TiO2 in the rutile structure with Al on 2 of the Ti sites and 1 O site left vacant in 16 formula units, lowest arrangement found, (100) film at -2% biaxial strain, space group Cm, the ideal rutile cell's axes
functional: PBEsol on r2SCAN+rVV10 geometries
remark: not checked against measurements; the rutile cell can't hold a distortion that may lower it
mean Al Born charge Z* parallel to a: 3.95 e
avg. Al Born effective charge (BEC, bb component): 3.82 e
average Born effective charge of Al along the c axis: 3.45 e
mean Ti Born charge Z* parallel to a: 5.60 e
avg. Ti Born effective charge (BEC, bb component): 5.27 e
average Born effective charge of Ti along the c axis: 7.10 e